Simulation summary

Crystal & Space group & System & Functional & Remark & Result \\
\hline
short-circuited Ru(0001)/Pca2_1-ZrO₂(111)/Ru(0001) heterostructure & - & 6 cation planes thick, hcp Ru strained to fit the film, abrupt single-domain model, polarization counted from cubic fluorite, with 1 O added for each outermost cation at its top interface, polarized toward the top interface & PBEsol with a finer k-mesh on r2SCAN+rVV10 geometries & the same calculation in HSE06 missed its lab check & n-type Schottky barrier with polarisation pointing away from the interface 1.38 eV; electron SBH at the interface on the head side of the polarization vector 1.81 eV; Φp (P pointing away from the interface) 2.44 eV; hole barrier height for polarization directed toward the interface 2.01 eV \\
trigonal Cu₂Al₃ intermetallic & P3̄m1, #164 & self-supporting film (orientation (101̄0), thickness 0.43 nm), 4-atomic-layer slab, Al termination on both surfaces, 300 K, current ∥ [0001] & RPBE on rescaled r2SCAN geometries & not checked against measurements & width-normalised ballistic conductance for a chemical potential shift of -0.2 eV 3.94 G₀/nm; width-normalised ballistic conductance for a chemical potential shift of -0.1 eV 4.43 G₀/nm; width-normalised ballistic conductance for a chemical potential shift of +0.1 eV 4.28 G₀/nm; width-normalised ballistic conductance for a chemical potential shift of +0.2 eV 4.11 G₀/nm \\
Cl on O's site in amorphous Ga-Zn oxide (Ga:Zn = 2:1) & - & at an O site originally bonded to Ga at 1.82 Å, Ga at 1.84 Å, Zn at 1.95 Å & DFT (r2SCAN) & a learned potential made the glass; not checked against measurements; one site in one model & Fermi level, counted upwards from the conduction band minimum, at which the ion takes two electrons and parts into a neutral O vacancy and a distant ion (charge +1) 0.10 eV \\
amorphous In-Ga-Zn oxide (In:Ga:Zn = 2:3:1) & - & O atom (bonded to 1 In, 1 Ga and 2 Zn; 3.95 Å from the defect) at an O vacancy with one H 2.5 Å away (charge -1; as H on metal; the missing O was bonded to 2 Ga and 1 Zn; the metals nearest to the vacant site are Ga at 1.4 Å, Zn at 1.6 Å, Ga at 2.9 Å, Ga at 3.4 Å and Zn at 3.4 Å) & LAK on r2SCAN geometries & such values missed their lab check; a learned potential made the glass; metals trap two of the electrons, and in HSE06 such forms are almost never as stable as charge +1 & ¹⁷O quadrupole coupling constant (C_Q) -3.11 MHz \\
a-InGaZnO (In:Ga:Zn = 3:2:1) & - & In atom (bonded to 5 O at 2.07 to 2.30 Å) (the highest in coupling of 3 such), no defects, quench #3 & DFT (r2SCAN) & such values missed their lab check, which had only other elements; a learned potential made the glass & ¹¹⁵In quadrupole coupling C_Q (eQV_zz/h) 247 MHz; EFG asymmetry parameter η 0.39 \\
a-InGaZnO₄ (6.9 OH/nm²) & - & O atom (in C2H7O3Sn; bonded to H and Sn) of the adsorbed product of the step O-Sn(OMe)3* + H2O → O-Sn(OH)(OMe)2* + MeOH (earlier: Sn(OMe)4 monomer binds at O-H and loses OMe as MeOH), adsorption density 0.86 nm⁻² & r2SCAN on r2SCAN+rVV10 geometries & one small patch, and a learned potential made the glass; the surface is metastable, as it has a lower form; the product may have lower forms & atoms-in-molecules (AIM) charge on O in the ground state -1.25 e; Q_Bader of O (final state, incl. core-hole charge) -0.91 e; ΔN_Bader of the adsorbate (core-hole state minus ground state, overestimates charge transfer) 0.26 \\
dried amorphous SiO2, with strained, exposed Si and 1.4 free OH per nm² & - & reaction O-H* + SiH3(NiPr2) → O-SiH3* + HNiPr2 (first ligand exchange), 1.45 nm² cell & RPBE//r2SCAN+rVV10 & r2SCAN+rVV10 missed its lab check on barriers; one patch of a glass that a learned potential made & energy of the activated complex with the isolated reactants taken as zero 0.94 eV; reverse activation energy relative to the adsorbed products 0.95 eV; overall barrier Eb (biggest climb from any state to a downstream state, up to and including desorption) 0.94 eV \\
amorphous-phase MgAl₂O₄ & - & one H2 molecule, at one cell's bottleneck, in a ring of 2 Al, 2 Mg and 4 O atoms, centred 1.86 Å from the nearest atom of the undisturbed glass, closest contact H to O 1.84 Å & transition-state theory on r2SCAN+rVV10 & not checked against measurements; a learned potential made the glass; uncertain by an order of magnitude or more; a real film may be far more permeable & log10 of that cell's dilute-gas permeability in mol/(m s Pa) at 25 °C -41.7; log10 of that cell's dilute-gas permeability in mol/(m s Pa) at 200 °C -31.3; log10 of that cell's dilute-gas permeability in mol/(m s Pa) at 400 °C -26.1 \\
N out-diffusion at the Si/Ti-terminated (131) face of C54-type TiSi₂ & - & axes a < b < c, 1.4 N atoms/nm², from its most stable site 2.15 to 4.3 Å deep to that up to 2.15 Å deep & rev-vdW-DF2 & not checked against measurements; not the effective barrier, as the route passes a lower minimum that would trap the atom & energy of the saddle point relative to the starting site, without zero-point energy 0.65 eV \\
bare Ir(111) & - & ordered monolayer of the sulfonic acid C8H18O3S (R-SO3H → RSO3* + ½ H2, R = octyl), 5.24 molecules per nm², 1 per cell & BEEF-vdW on rev-vdW-DF2 geometries & this kind of calculation missed its lab check; such changes were mostly too negative & work function shift relative to the uncoated surface -3.37 eV \\
oxygen-deficient ferroelectric o-phase HfO₂ (Pca2_1), uncompensated, O-site vacancy fraction 3.12% & - & (001) thin film, ε_biaxial = +2%, Hf₃₂O₆₂ supercell, coherent switching via Pbcm with oxygen passing through the cation layers & r2SCAN+rVV10 & - & VTS per cation 32.40 Å3; computed bandgap (at the transition state) 1.9 eV \\
tetragonal (P42/nmc) HfO2 with Y on 12.5% of the cation sites and compensating vacancies on 3.12% of the O sites & - & clamped to the polar phase's (001) plane at -2% biaxial strain, in its own lowest orientation, one quasi-random Hf28Y4O62 cell & DFT (r2SCAN) & not checked against measurements; the tetragonal cell is distorted, and is tetragonal only on average & shortest pseudocubic lattice parameter 4.967 Å; second-longest pseudocubic lattice parameter 5.156 Å; longest pseudocubic lattice parameter 5.188 Å \\
bare TiN(100) & - & C atom (in CO; bonded to O, and to Ti of the surface) of the adsorbed product of the step CCTBA → CO* + C11H10Co2O5* (CCTBA dissociates at its Co-C bond), coverage 0.86 per nm² & PBEsol ΔSCF on r2SCAN+rVV10 geometries & not checked against measurements; the product may have lower forms & core-level C 1s binding-energy shift (relative to C bonded to O and Co in gaseous CCTBA, a mean over 6 such atoms, after adding the adsorbate-free surface's work function) -4.37 eV \\
wurtzite AlN & P6₃mc, #186 & C-Ge pair (CN–GeAl), charge +1, spin 1/2, about Cs symmetry, nucleus: N with 4 Al at 1.89 to 1.91 Å, 3.02 Å from the atom with the most spin, mean of 2 alike & hybrid DFT (HSE06) & - & site-projected net spin of p character (PAW sphere) 0.037 electrons \\
a free-standing (001) film of 6 cation layers cut from polar orthorhombic (Pca21) ZrO2 & - & polar axis c, 1×2 cell, with 2 × (OH⁻ added on the positive face and H⁺ added on the negative face), doped with 1 Ce for Zr per 53 Å² cell, dopants in the outermost cation layer at the polarization's negative face & one-shot HSE06 on r2SCAN+rVV10 orbitals and geometries & the same calculation in r2SCAN+rVV10 missed its lab check & Ce segregation energy relative to the film center, negative when favorable -0.554 eV per Ce \\
Ge(111) with one Br bonded to every outermost Ge atom & - & etch step (*Ge)3GeBr + H2O(g) → (*Ge)3Ge(OH) + HBr(g) (H2O replacing Br), A = 1.25 nm² per surface cell & rev-vdW-DF2//r2SCAN+rVV10 & not checked against measurements & binding energy of the reactant on the surface before reaction (negative if bound) -0.12 eV; energy change of reaction, separated reactants to products after desorption 0.66 eV; E(adsorbed products) − E(separated reactants) 0.37 eV; E_des of the gaseous product 0.29 eV \\